DFT results

| Crystal | System | Functional | Remark | Δ_subS at 298 K and 1 bar [J/(mol K)] |
|---|---|---|---|---|
| sublimation Zn2(C10H24N3O)2(Et)2(s) → Zn2(C10H24N3O)2(Et)2(g) (C10H24N3O has SMILES CN(C)CC([O-])(CN(C)C)CN(C)C) | molecular solid, space group: P-1, formula units per primitive cell: 1 | rev-vdW-DF2 | this method missed its lab check on differences between like compounds; probably too high, as the crystal has no thermal expansion or disorder | 292 |
| solid C13H36Si4 (SMILES C[Si](C)(C)C([Si](C)(C)C)([Si](C)(C)C)[Si](C)(C)C) | crystallizing as discrete molecules in P213, with Z = 4 for the primitive cell | rev-vdW-DF2 | this method missed its lab check on differences between like compounds; probably too high, as the crystal has no thermal expansion or disorder | 201 |
| the sublimation 1/2 Ga2(C8H18As)2(Et)4(s) → GaAsC12H28(g) (C8H18As has SMILES CC(C)(C)[As-]C(C)(C)C) | molecular crystal, space group P2/c, 2 formula units per primitive cell, hypothetical packing copied from the In analogue | rev-vdW-DF2 | this method missed its lab check on differences between like compounds; probably too high, as the crystal has no thermal expansion or disorder | 260 |
| solid Cu(hfac)2 | molecular solid, space group: P-1, formula units per primitive cell: 1 | rev-vdW-DF2 | this method missed its lab check on differences between like compounds; probably too high, as the crystal has no thermal expansion or disorder; a very soft mode may overstate the entropy and pressure | 270 |
| sublimation 1/4 Zn4(OCH2tBu)4(Et)4(s) → ZnC7H16O(g) | molecular crystal, space group P42/n, Z = 2 in the primitive cell | rev-vdW-DF2 | this method missed its lab check on differences between like compounds; probably too high, as the crystal has no thermal expansion or disorder; a very soft mode may overstate the entropy and pressure | 235 |
| direct conversion of solid In2I6 into In2I6 vapor | hypothetical molecular crystal built by substitution into the Ga analogue's structure, P21/c, 2 f.u. per primitive cell | rev-vdW-DF2 | this method missed its lab check on differences between like compounds; probably too high, as the crystal has no thermal expansion or disorder; the real compound may be bridged, and far less volatile | 220 |
| solid C3H6Cl6Ge3 (SMILES [Cl][Ge]1([Cl])[CH2][Ge]([Cl])([Cl])[CH2][Ge]([Cl])([Cl])[CH2]1) | hypothetical molecular crystal built by substitution into the Si analogue's structure, P-1, 2 f.u. per primitive cell | rev-vdW-DF2 | this method missed its lab check on differences between like compounds; probably too high, as the crystal has no thermal expansion or disorder | 217 |
| crystalline Si2I6 | crystal of discrete molecules packed in Pnma, primitive cell of 4 f.u. | rev-vdW-DF2 | this method missed its lab check on differences between like compounds; probably too high, as the crystal has no thermal expansion or disorder | 193 |
| solid C3H6Cl6Si3 (SMILES Cl[Si]1(Cl)C[Si](Cl)(Cl)C[Si](Cl)(Cl)C1) | molecular crystal, space group P-1, Z = 2 in the primitive cell | rev-vdW-DF2 | this method missed its lab check on differences between like compounds; probably too high, as the crystal has no thermal expansion or disorder | 206 |
| solid C12H27B (SMILES CC(C)(C)B(C(C)(C)C)C(C)(C)C) | molecular crystal, space group P63 | rev-vdW-DF2 | this method missed its lab check on differences between like compounds; probably too high, as the crystal has no thermal expansion or disorder | 184 |
| sublimation 1/2 Hf2(NMe2)8(s) → HfC8H24N4(g) | molecular crystal, space group C2/c, Z = 2 in the primitive cell | rev-vdW-DF2 | this method missed its lab check on differences between like compounds; probably too high, as the crystal has no thermal expansion or disorder; a very soft mode may overstate the entropy and pressure | 294 |
| crystalline ZrBr4 | molecular crystal, space group Pa-3, 8 formula units per primitive cell, hypothetical packing copied from the Ti analogue | rev-vdW-DF2 | this method missed its lab check on differences between like compounds; probably too high, as the crystal has no thermal expansion or disorder; the real compound may be bridged, and far less volatile | 161 |
| sublimation 1/2 In2(OtBu)6(s) → InC12H27O3(g) | molecular crystal, space group P-1, 1 formula unit per primitive cell, an ordered model of a disordered crystal | rev-vdW-DF2 | this method missed its lab check on differences between like compounds; probably too high, as the crystal has no thermal expansion or disorder; a very soft mode may overstate the entropy and pressure | 242 |
| solid Cu(S2CNMe2)2 | molecular crystal, space group C2/c, Z = 4 in the primitive cell | rev-vdW-DF2 | this method missed its lab check on differences between like compounds; probably too high, as the crystal has no thermal expansion or disorder; a very soft mode may overstate the entropy and pressure | 249 |
| solid Mo(C8H10)(CO)3 (C8H10 has SMILES Cc1cccc(C)c1) | molecular crystal, space group P21/m, 2 formula units per primitive cell, hypothetical packing copied from the Cr analogue | rev-vdW-DF2 | this method missed its lab check on differences between like compounds; probably too high, as the crystal has no thermal expansion or disorder | 209 |
| direct conversion of solid VOF3 into VOF3 vapor | layered, space group P21/c, Z = 4 per primitive cell | rev-vdW-DF2 | this method missed its lab check on differences between like compounds; probably too high, as the crystal has no thermal expansion or disorder; the volume may be wrong, to judge by measurements | 188 |
| the sublimation 1/2 Co2(CO)8(s) → CoC4O4(g) | molecular crystal, space group P21/m, 4 formula units per primitive cell | rev-vdW-DF2 | this method missed its lab check on differences between like compounds; probably too high, as the crystal has no thermal expansion or disorder | 230 |
| solid W(C3H5N)(MeCN)Cl4 (C3H5N has SMILES C=CC[N-2]) | molecular crystal, space group P21, 2 formula units per primitive cell, an ordered model of a disordered crystal | rev-vdW-DF2 | this method missed its lab check on differences between like compounds; probably too high, as the crystal has no thermal expansion or disorder; a free molecule has an imaginary mode | 248 |
| the sublimation SnCl2(s) → SnCl2(g) | chain structure, space group Pnma, 4 formula units per primitive cell | rev-vdW-DF2 | this method missed its lab check on differences between like compounds; probably too high, as the crystal has no thermal expansion or disorder; the crystal's vibrations may need more k-points | 175 |
| the sublimation 1/2 Ga2(C4H7O3)2(Me)4(s) → GaC6H13O3(g) (C4H7O3 has SMILES COC(=O)C(C)[O-]) | molecular crystal, space group P21/c, 2 formula units per primitive cell | rev-vdW-DF2 | this method missed its lab check on differences between like compounds; probably too high, as the crystal has no thermal expansion or disorder | 233 |
| crystalline GeCl4 | molecular crystal, space group P21/c, Z = 4 in the primitive cell | rev-vdW-DF2 | this method missed its lab check on differences between like compounds; probably too high, as the crystal has no thermal expansion or disorder | 151 |
| sublimation 1/2 Al2(OSiMe3)2Cl4(s) → AlC3Cl2H9OSi(g) | molecular crystal, space group P21/c, Z = 2 in the primitive cell | rev-vdW-DF2 | this method missed its lab check on differences between like compounds; probably too high, as the crystal has no thermal expansion or disorder | 236 |
| crystalline Cr(CO)6 | crystal of discrete molecules packed in Pnma, primitive cell of 4 f.u. | rev-vdW-DF2 | this method missed its lab check on differences between like compounds; probably too high, as the crystal has no thermal expansion or disorder | 192 |
| solid-phase Pb(acac)2 (acac = acetylacetonate) | molecular crystal, space group P21/c, Z = 4 in the primitive cell | rev-vdW-DF2 | this method missed its lab check on differences between like compounds; probably too high, as the crystal has no thermal expansion or disorder | 239 |
| reaction 2 ZnCl2(s) = Zn2Cl4(g) | framework structure, space group I-42d, 2 formula units per primitive cell | rev-vdW-DF2 | this method missed its lab check on differences between like compounds; probably too high, as the crystal has no thermal expansion or disorder | 217 |
| the sublimation 1/2 Ta2I10(s) → TaI5(g) | molecular crystal, space group P-1, 1 formula unit per primitive cell, hypothetical packing copied from the Nb analogue | rev-vdW-DF2 | this method missed its lab check on differences between like compounds; probably too high, as the crystal has no thermal expansion or disorder; the crystal's vibrations may need more k-points | 200 |
| solid Bi(Me)3 | molecular crystal, space group P-1, Z = 2 in the primitive cell | rev-vdW-DF2 | this method missed its lab check on differences between like compounds; probably too high, as the crystal has no thermal expansion or disorder | 163 |
| sublimation 1/8 Li8(OtBu)8(s) → LiC4H9O(g) | molecular solid, space group: I-4, formula units per primitive cell: 1 | rev-vdW-DF2 | this method missed its lab check on differences between like compounds; probably too high, as the crystal has no thermal expansion or disorder; the crystal's structure is less sure, from a coarse mesh | 192 |
| solid Cu(C7H10F6NO2)2 (C7H10F6NO2 has SMILES COCCNCC([O-])(C(F)(F)F)C(F)(F)F) | molecular crystal, space group P-1, 3 formula units per primitive cell | rev-vdW-DF2 | this method missed its lab check on differences between like compounds; probably too high, as the crystal has no thermal expansion or disorder | 270 |
| solid-to-gas conversion of 1/2 W2Cl10 into WCl5 | hypothetical molecular solid isotypic with the molybdenum analogue, P-1, Z(primitive) = 1 | rev-vdW-DF2 | this method missed its lab check on differences between like compounds; probably too high, as the crystal has no thermal expansion or disorder; the crystal's vibrations may need more k-points; the crystal's electronic state is unsure | 199 |
| solid Cu(C8H5F3NO)2 (C8H5F3NO has SMILES [O-]C(=Cc1ccccn1)C(F)(F)F) | molecular crystal, space group P-1, Z = 2 in the primitive cell | rev-vdW-DF2 | this method missed its lab check on differences between like compounds; probably too high, as the crystal has no thermal expansion or disorder | 257 |
| solid Ga(C4H10NO)(Me)2 (C4H10NO has SMILES CNCCC[O-]) | molecular crystal, space group P21, 2 formula units per primitive cell | rev-vdW-DF2 | this method missed its lab check on differences between like compounds; probably too high, as the crystal has no thermal expansion or disorder | 216 |